r2SCAN meta-GGA run on amorphous In-Ga-Zn oxide (In:Ga:Zn = 5:1:6), Ga atom (bonded to 4 O at 1.83 to 1.91 Å), defect-free, quenched sample 1 (remark: such values missed their lab check; a learned potential made the glass) finished: ⁷¹Ga quadrupole coupling constant (C_Q) = 18.3 MHz, quadrupolar asymmetry = 0.78
PBE0-D3(BJ)/SMD//B3LYP-D4 run on hydrolytic cleavage of the tin–oxygen bond of the SnO2 model compound Sn(OH)3-OSn(OH)3 by H3O⁺ in aqueous acid, no further explicit waters, etchant at 1 mol/L, hydrolysis (remark: this method missed its lab check; the change with temperature is unreliable; the metal has fewer neighbors than in many solids, so may react far more easily than its film; the metal may hold too few waters; with so few waters the separated reactants lie too high, so the etchant seems too reactive; ωB97M-V's barriers on metals are below measured ones; forms with a further bridge, which can be much lower, were left out) finished: base-10 logarithm of the per-bond Eyring rate in s⁻¹ at 80 °C and an etchant concentration of 1 mol L⁻¹ = 6.2, base-10 logarithm of the per-bond Eyring rate in s⁻¹ at 160 °C and an etchant concentration of 1 mol L⁻¹ = 7.3
DD-r2SCAN run on m-ZrO2, Re substitutional on Zr (Re_Zr), spin state with total moment 0 μB for defect charge -3 and 1 μB for defect charge -4, metastable form of the defect at charge -3 (remark: one charge is never the lowest (negative U); a lower electronic state was found) finished: charge-state transition level (3−/4−) referenced to the VBM = 4.49 eV, charge-state transition level (3−/4−) under the CBM = 1.52 eV
ωB97M-V//ωB97X-D3(BJ) run on the gas-phase dissociative electron attachment e⁻ + Rh(SiH3)(CO)2 → Rh(CO)2 + SiH3⁻ (remark: not checked against measurements) finished: minimum energy thermochemically required for the reaction at 0 K = 1.47 eV